First-principles data

CH3CHCH2 adsorbed on Al-terminated Ni2Al3(10-11)
functional: rev-vdW-DF2
remark: this method missed its lab check on binding energies
Gibbs free energy change on adsorption (harmonic) at 200 °C and 10 Pa: -0.28 eV
Gibbs free energy change on adsorption (harmonic) at 300 °C and 10 Pa: -0.01 eV
Gibbs free energy change on adsorption (harmonic) at 400 °C and 10 Pa: 0.25 eV